Calculated properties

When a (001) thin film of Ti4CSb2 (about 14 Å thick (on the ordered crystal's own axes)) is calculated with optB88-vdW, the near-Fermi-level density of states (DOS, window half-width ≈ 0.2 eV) is 0.975 states/eV per atom.

We ran PBEsol on the (10-10) surface of GdCuIn (P-62m) (12.8 Å film) and found that its near-Fermi-level density of states (DOS, window half-width ≈ 0.2 eV) is 0.943 states/eV per atom, its degree of spin polarisation around E_F is -29.54 % and its max. atomic spin moment m_s is 7.050 Bohr magnetons.

We ran PBEsol on the (11-20) surface plane of Ru2CoAg (P3m1, trigonal) (5.4 Å film) (remark: doubtful) and found that its near-Fermi-level density of states (DOS, window half-width ≈ 0.2 eV) is 1.234 states/eV per atom, its degree of spin polarisation around E_F is -24.24 % and its max. atomic spin moment m_s is 1.717 Bohr magnetons.

When PdAu2 (R-3m) is calculated with BEEF-vdW, the near-Fermi-level density of states (DOS, window half-width ≈ 0.2 eV) is 0.425 states/eV per atom.

We ran PBEsol on the (11-20) surface plane of Pt3CuAl6 (P3m1, trigonal) (8.4 Å film) (remark: doubtful) and found that its near-Fermi-level density of states (DOS, window half-width ≈ 0.2 eV) is 0.380 states/eV per atom.

We ran AM05 on the (100) surface plane of ZrRhPdAl (I-4m2, tetragonal) (8.3 Å film) and found that its near-Fermi-level density of states (DOS, window half-width ≈ 0.2 eV) is 0.626 states/eV per atom.

When CaZr4Zn5 (P4/mmm) is calculated with vdW-DF-C09, the near-Fermi-level density of states (DOS, window half-width ≈ 0.2 eV) is 0.489 states/eV per atom.

When the (11-20) surface plane of Nb4ZnSnC2 (P-6m2, hexagonal) (4.8 Å film) is calculated with PBEsol, the near-Fermi-level density of states (DOS, window half-width ≈ 0.2 eV) is 0.576 states/eV per atom.

We ran r2SCAN+SOC on the (010) surface plane of PdTeSe (P2_1/m, monoclinic) (7.8 Å film) and found that its near-Fermi-level density of states (DOS, window half-width ≈ 0.2 eV) is 0.521 states/eV per atom.

We ran r2SCAN+SOC on the (110) surface of HfPd2In (P4/mmm) (9.5 Å film) and found that its near-Fermi-level density of states (DOS, window half-width ≈ 0.2 eV) is 0.515 states/eV per atom.

When a (10-10) thin film of Zr2NiZn3 (about 9 Å thick (on the ordered crystal's own axes)) is calculated with HSE12, the near-Fermi-level density of states (DOS, window half-width ≈ 0.2 eV) is 0.426 states/eV per atom, the degree of spin polarisation around E_F is 0.78 % and the max. atomic spin moment m_s is 0.849 Bohr magnetons.

When the (110) surface plane of Mg3HfNi4 (P4/mmm, tetragonal) (6.5 Å film) is calculated with r2SCAN (remark: doubtful), the near-Fermi-level density of states (DOS, window half-width ≈ 0.2 eV) is 0.477 states/eV per atom.

We ran WC on the (10-10) surface of Hf2Pd3In (P-3m1) (12.0 Å film) and found that its near-Fermi-level density of states (DOS, window half-width ≈ 0.2 eV) is 0.686 states/eV per atom.

When Ca2LaZn2Ga2 (R-3m, rhombohedral) is calculated with HSE06, the near-Fermi-level density of states (DOS, window half-width ≈ 0.2 eV) is 0.379 states/eV per atom.

We ran HSE06 on the (10-10) surface plane of Sr2PtIn6 (P-3m1, trigonal) (11.4 Å film) (remark: doubtful) and found that its near-Fermi-level density of states (DOS, window half-width ≈ 0.2 eV) is 0.385 states/eV per atom.

We ran WC on Ba2NiO4 (I4/mmm, tetragonal) and found that its near-Fermi-level density of states (DOS, window half-width ≈ 0.2 eV) is 1.200 states/eV per atom.

We ran HSE06 on a (010) thin film of Sc3RhGaAl2Sn2 (about 12 Å thick ({10-10} on the underlying hexagonal axes), with Hf for the outermost Sc) and found that its near-Fermi-level density of states (DOS, window half-width ≈ 0.2 eV) is 0.193 states/eV per atom.

When a (0001) thin film of Mn2Bi3 (about 9 Å thick, with Ti for the outermost Mn) is calculated with r2SCAN (remark: doubtful), the near-Fermi-level density of states (DOS, window half-width ≈ 0.2 eV) is 0.544 states/eV per atom, the degree of spin polarisation around E_F is -28.71 % and the max. atomic spin moment m_s is 3.523 Bohr magnetons.

When the (10-10) surface plane of BaCu2In (P6_3/mmc, hexagonal) (11.7 Å film) is calculated with PBEsol (remark: doubtful), the near-Fermi-level density of states (DOS, window half-width ≈ 0.2 eV) is 0.607 states/eV per atom.

When the (100) surface plane of WRu3 (I4/mmm, tetragonal) (7.6 Å film) is calculated with HSE06, the near-Fermi-level density of states (DOS, window half-width ≈ 0.2 eV) is 0.821 states/eV per atom.

We ran r2SCAN on the (100) surface of ScRu2Ga2 (P4/mbm) (10.6 Å film) and found that its near-Fermi-level density of states (DOS, window half-width ≈ 0.2 eV) is 0.483 states/eV per atom.

When the (010) surface of Nb8Fe (Fmmm) (4.8 Å film) is calculated with HSE06, the near-Fermi-level density of states (DOS, window half-width ≈ 0.2 eV) is 0.696 states/eV per atom.

We ran r2SCAN+SOC on SrAgZn2In (Imm2, orthorhombic) and found that its near-Fermi-level density of states (DOS, window half-width ≈ 0.2 eV) is 0.490 states/eV per atom.

We ran HSE06 on the (100) surface plane of SrIr2In2 (I4/mmm, tetragonal) (6.7 Å film) and found that its near-Fermi-level density of states (DOS, window half-width ≈ 0.2 eV) is 0.322 states/eV per atom.